{"compound": "CdZnSe2", "space_group": "R3m", "system": "electrons", "method": "HSE06 + spin-orbit coupling", "thermopower at 900 K for a doping level of 1e+18 cm⁻³ [μV/K]": -375, "thermopower at 900 K for a doping level of 1e+19 cm⁻³ [μV/K]": -189, "thermopower at 900 K for a doping level of 1e+20 cm⁻³ [μV/K]": -64}
{"compound": "ZrS3", "space_group": "No. 63", "system": "conduction-band electrons", "method": "HSE06 + spin-orbit coupling", "thermopower at 900 K for a doping level of 1e+18 cm⁻³ [μV/K]": -636, "thermopower at 900 K for a doping level of 1e+19 cm⁻³ [μV/K]": -438, "thermopower at 900 K for a doping level of 1e+20 cm⁻³ [μV/K]": -243, "thermopower at 900 K for a doping level of 1e+21 cm⁻³ [μV/K]": -90}
{"compound": "SrGeO4H2", "space_group": "No. 122", "system": "conduction-band electrons", "method": "r2SCAN + spin-orbit coupling", "thermopower at 900 K for a doping level of 1e+18 cm⁻³ [μV/K]": -529, "thermopower at 900 K for a doping level of 1e+19 cm⁻³ [μV/K]": -332, "thermopower at 900 K for a doping level of 1e+20 cm⁻³ [μV/K]": -151}
{"compound": "ScZnF5", "space_group": "No. 15", "system": "conduction-band electrons", "method": "HSE06 + spin-orbit coupling", "thermopower at 900 K for a doping level of 1e+18 cm⁻³ [μV/K]": -593, "thermopower at 900 K for a doping level of 1e+19 cm⁻³ [μV/K]": -396, "thermopower at 900 K for a doping level of 1e+20 cm⁻³ [μV/K]": -206, "thermopower at 900 K for a doping level of 1e+21 cm⁻³ [μV/K]": -56}
{"compound": "BaLiGe2", "space_group": "No. 62", "system": "free holes", "method": "HSE06 + spin-orbit coupling", "thermopower at 900 K for a doping level of 1e+18 cm⁻³ [μV/K]": 3, "thermopower at 900 K for a doping level of 1e+19 cm⁻³ [μV/K]": 3, "thermopower at 900 K for a doping level of 1e+20 cm⁻³ [μV/K]": 2, "thermopower at 900 K for a doping level of 1e+21 cm⁻³ [μV/K]": -1}
{"compound": "KLaSi(CN2)4", "space_group": "P21212", "system": "electrons", "method": "r2SCAN + spin-orbit coupling", "thermopower at 900 K for a doping level of 1e+18 cm⁻³ [μV/K]": -798, "thermopower at 900 K for a doping level of 1e+19 cm⁻³ [μV/K]": -600, "thermopower at 900 K for a doping level of 1e+20 cm⁻³ [μV/K]": -401, "thermopower at 900 K for a doping level of 1e+21 cm⁻³ [μV/K]": -201}
{"compound": "GeSe2", "space_group": "Ibam", "system": "holes", "method": "r2SCAN + spin-orbit coupling", "remark": "The undoped crystal's own electrons and holes change the coefficient by 10 μV/K or more up to 10¹⁸ per cm³ at 900 K, and the second set's often at heavier doping and lower temperature too. Those values hang on the gap, and on giving electrons and holes the same relaxation time. r2SCAN usually makes a gap too narrow. HSE06 gives these bands a gap of 1.71 eV", "thermopower at 900 K for a doping level of 1e+18 cm⁻³ [μV/K]": 701, "thermopower at 900 K for a doping level of 1e+19 cm⁻³ [μV/K]": 567, "thermopower at 900 K for a doping level of 1e+20 cm⁻³ [μV/K]": 370, "thermopower at 900 K for a doping level of 1e+21 cm⁻³ [μV/K]": 182}
{"compound": "LiSi", "space_group": "No. 88", "system": "free holes", "method": "r2SCAN + spin-orbit coupling", "remark": "The undoped crystal's own electrons and holes change the coefficient by 10 μV/K or more up to 10¹⁹ per cm³ at 300 K, up to 10²⁰ at 600 K and up to 10²⁰ at 900 K, and the second set's often at heavier doping and lower temperature too. Those values, of which some even have their sign reversed, hang on the gap, and on giving electrons and holes the same relaxation time. r2SCAN usually makes a gap too narrow. HSE06 gives these bands a gap of 0.23 eV", "thermopower at 900 K for a doping level of 1e+18 cm⁻³ [μV/K]": -25, "thermopower at 900 K for a doping level of 1e+19 cm⁻³ [μV/K]": -10, "thermopower at 900 K for a doping level of 1e+20 cm⁻³ [μV/K]": 107, "thermopower at 900 K for a doping level of 1e+21 cm⁻³ [μV/K]": 104}
{"compound": "HgZn3O4", "space_group": "Pmn21", "system": "holes", "method": "r2SCAN + spin-orbit coupling", "remark": "The undoped crystal's own electrons and holes change the coefficient by 10 μV/K or more up to 10¹⁹ per cm³ at 300 K, up to 10²⁰ at 600 K and up to 10²⁰ at 900 K, and the second set's often at heavier doping and lower temperature too. Those values, of which some even have their sign reversed, hang on the gap, and on giving electrons and holes the same relaxation time. r2SCAN usually makes a gap too narrow. HSE06 gives these bands a gap of 1.22 eV", "thermopower at 900 K for a doping level of 1e+18 cm⁻³ [μV/K]": -94, "thermopower at 900 K for a doping level of 1e+19 cm⁻³ [μV/K]": -80, "thermopower at 900 K for a doping level of 1e+20 cm⁻³ [μV/K]": 133, "thermopower at 900 K for a doping level of 1e+21 cm⁻³ [μV/K]": 195}
{"compound": "ZrBaO3", "space_group": "No. 140", "system": "free holes", "method": "r2SCAN + spin-orbit coupling", "thermopower at 900 K for a doping level of 1e+18 cm⁻³ [μV/K]": 856, "thermopower at 900 K for a doping level of 1e+19 cm⁻³ [μV/K]": 658, "thermopower at 900 K for a doping level of 1e+20 cm⁻³ [μV/K]": 459, "thermopower at 900 K for a doping level of 1e+21 cm⁻³ [μV/K]": 262}
{"compound": "NbCaF7", "space_group": "No. 11", "system": "free holes", "method": "r2SCAN + spin-orbit coupling", "thermopower at 900 K for a doping level of 1e+18 cm⁻³ [μV/K]": 829, "thermopower at 900 K for a doping level of 1e+19 cm⁻³ [μV/K]": 630, "thermopower at 900 K for a doping level of 1e+20 cm⁻³ [μV/K]": 432, "thermopower at 900 K for a doping level of 1e+21 cm⁻³ [μV/K]": 236}
{"compound": "olivine-type Al2MgS4", "system": "conduction-band electrons", "method": "r2SCAN + spin-orbit coupling", "thermopower at 900 K for a doping level of 1e+18 cm⁻³ [μV/K]": -646, "thermopower at 900 K for a doping level of 1e+19 cm⁻³ [μV/K]": -448, "thermopower at 900 K for a doping level of 1e+20 cm⁻³ [μV/K]": -253, "thermopower at 900 K for a doping level of 1e+21 cm⁻³ [μV/K]": -92}
{"compound": "alpha-Al2O3", "space_group": "R-3c", "system": "electrons", "method": "HSE06 + spin-orbit coupling", "thermopower at 900 K for a doping level of 1e+18 cm⁻³ [μV/K]": -514, "thermopower at 900 K for a doping level of 1e+19 cm⁻³ [μV/K]": -318, "thermopower at 900 K for a doping level of 1e+20 cm⁻³ [μV/K]": -140}
{"compound": "ordered AlAs0.5P0.5", "space_group": "No. 115", "system": "conduction-band electrons", "method": "r2SCAN + spin-orbit coupling", "thermopower at 900 K for a doping level of 1e+18 cm⁻³ [μV/K]": -517, "thermopower at 900 K for a doping level of 1e+19 cm⁻³ [μV/K]": -324, "thermopower at 900 K for a doping level of 1e+20 cm⁻³ [μV/K]": -163}
{"compound": "Al4Ga2O9", "space_group": "No. 165", "system": "conduction-band electrons", "method": "HSE06 + spin-orbit coupling", "thermopower at 900 K for a doping level of 1e+18 cm⁻³ [μV/K]": -509, "thermopower at 900 K for a doping level of 1e+19 cm⁻³ [μV/K]": -313, "thermopower at 900 K for a doping level of 1e+20 cm⁻³ [μV/K]": -136}
{"compound": "Cs2N3Br", "space_group": "No. 127", "system": "free holes", "method": "r2SCAN + spin-orbit coupling", "thermopower at 900 K for a doping level of 1e+18 cm⁻³ [μV/K]": 773, "thermopower at 900 K for a doping level of 1e+19 cm⁻³ [μV/K]": 574, "thermopower at 900 K for a doping level of 1e+20 cm⁻³ [μV/K]": 376, "thermopower at 900 K for a doping level of 1e+21 cm⁻³ [μV/K]": 181}
{"compound": "ordered In0.5Al0.5P", "space_group": "No. 122", "system": "free holes", "method": "HSE06 + spin-orbit coupling", "thermopower at 900 K for a doping level of 1e+18 cm⁻³ [μV/K]": 716, "thermopower at 900 K for a doping level of 1e+19 cm⁻³ [μV/K]": 518, "thermopower at 900 K for a doping level of 1e+20 cm⁻³ [μV/K]": 322, "thermopower at 900 K for a doping level of 1e+21 cm⁻³ [μV/K]": 144}
{"compound": "ordered ZnTe0.2Se0.8", "space_group": "No. 160", "system": "free holes", "method": "HSE06 + spin-orbit coupling", "thermopower at 900 K for a doping level of 1e+18 cm⁻³ [μV/K]": 496, "thermopower at 900 K for a doping level of 1e+19 cm⁻³ [μV/K]": 299, "thermopower at 900 K for a doping level of 1e+20 cm⁻³ [μV/K]": 114}
{"compound": "Sc2Sr2O5", "space_group": "No. 123", "system": "conduction-band electrons", "method": "r2SCAN + spin-orbit coupling", "thermopower at 900 K for a doping level of 1e+18 cm⁻³ [μV/K]": -604, "thermopower at 900 K for a doping level of 1e+19 cm⁻³ [μV/K]": -407, "thermopower at 900 K for a doping level of 1e+20 cm⁻³ [μV/K]": -216, "thermopower at 900 K for a doping level of 1e+21 cm⁻³ [μV/K]": -69}
{"compound": "CdZnTe2", "space_group": "Cm", "system": "holes", "method": "r2SCAN + spin-orbit coupling", "thermopower at 900 K for a doping level of 1e+18 cm⁻³ [μV/K]": 619, "thermopower at 900 K for a doping level of 1e+19 cm⁻³ [μV/K]": 423, "thermopower at 900 K for a doping level of 1e+20 cm⁻³ [μV/K]": 236, "thermopower at 900 K for a doping level of 1e+21 cm⁻³ [μV/K]": 84}
{"compound": "CsK2Sb", "space_group": "Fm-3m", "system": "electrons", "method": "HSE06 + spin-orbit coupling", "thermopower at 900 K for a doping level of 1e+18 cm⁻³ [μV/K]": -515, "thermopower at 900 K for a doping level of 1e+19 cm⁻³ [μV/K]": -329, "thermopower at 900 K for a doping level of 1e+20 cm⁻³ [μV/K]": -190}
{"compound": "LaNbO6Te", "space_group": "No. 2", "system": "conduction-band electrons", "method": "HSE06 + spin-orbit coupling", "remark": "The electrons are so heavy that they may hop rather than move in bands, which the calculation assumes", "thermopower at 900 K for a doping level of 1e+18 cm⁻³ [μV/K]": -792, "thermopower at 900 K for a doping level of 1e+19 cm⁻³ [μV/K]": -593, "thermopower at 900 K for a doping level of 1e+20 cm⁻³ [μV/K]": -395, "thermopower at 900 K for a doping level of 1e+21 cm⁻³ [μV/K]": -197}
{"compound": "Sb2O2(SO4)", "space_group": "P21212", "system": "electrons", "method": "r2SCAN + spin-orbit coupling", "thermopower at 900 K for a doping level of 1e+18 cm⁻³ [μV/K]": -769, "thermopower at 900 K for a doping level of 1e+19 cm⁻³ [μV/K]": -571, "thermopower at 900 K for a doping level of 1e+20 cm⁻³ [μV/K]": -374, "thermopower at 900 K for a doping level of 1e+21 cm⁻³ [μV/K]": -187}
{"compound": "BiAg2O3", "space_group": "No. 34", "system": "free holes", "method": "HSE06 + spin-orbit coupling", "thermopower at 900 K for a doping level of 1e+18 cm⁻³ [μV/K]": 668, "thermopower at 900 K for a doping level of 1e+19 cm⁻³ [μV/K]": 471, "thermopower at 900 K for a doping level of 1e+20 cm⁻³ [μV/K]": 278, "thermopower at 900 K for a doping level of 1e+21 cm⁻³ [μV/K]": 120}